hybrid DFT (HSE06) run on PNO [I212121], Sb substituting for P, 1 in 12 finished: lattice parameter a = 4.538 angstrom, b = 4.899 angstrom, cell length c = 7.106 angstrom, average distance from the impurity site to the 4 nearest atoms = 1.895 angstrom, per-atom volume change ΔV/V_0 = 3.969 %